Calculated properties

PBEsol+DMFT predicts that a (10-11)-oriented surface of hexagonal FeGe (7.7 Å thick film) has a largest local d moment surviving at long times in the paramagnet of 1.250 μ_B, a maximum equal-time d-shell moment of 2.058 μ_B and a quasiparticle mass enhancement of 2.686.

HSE06 predicts that a (110)-oriented surface of Mo8Ru (space group I4/mmm, No. 139) (6.6 Å thick film) has a workfunction of 4.81 eV.

HSE06 gives ZnAlGaSe2S2 (space group P222, No. 16) (remark: doubtful: it includes the strain energy of another functional's geometry) an energy of mixing ΔE_mix (reference states: ZnGa2Se2S2 and ZnAl2Se2S2, both in space group P-42m) of 1.102 meV per atom.

r²SCAN gives the (10-10) surface of NaAcPo2 (space group R-3m) (8.3 Å film) an ionization energy of 4.46 eV.

HSE06 predicts that a (010)-oriented surface of ZrNb2C3 (space group Immm, No. 71) (4.5 Å thick film) has a density of electronic states g(E) within roughly 0.2 eV on either side of the Fermi level of 0.305 states/eV per atom.

optB88-vdW gives Hf6ZrNbN8 (space group C2, No. 5) (remark: doubtful: it includes the strain energy of another functional's geometry) an energy of mixing ΔE_mix (reference states: Hf3NbN4 and Hf3ZrN4, both in space group C2/c) of -1.186 meV per atom.

GGA-PBEsol gives BaAu2SnSe4 (space group I222, No. 23) an effective mass of electrons of 0.43 m0.

r2SCAN+SOC gives a (001)-oriented surface of UTcC2 (space group Pnma, No. 62) (5.5 Å thick film) a density of electronic states g(E) within roughly 0.2 eV on either side of the Fermi level of 1.316 states/eV per atom.